Zn2In4SeS7 (Pm) | HSE06+D3(BJ) (remark: doubtful: it includes the strain energy of another functional's geometry) | formation energy referenced to the R3m phases of ZnIn$_2$S$_4$ and ZnIn$_2$Se$_4$: -1.181 meV per atom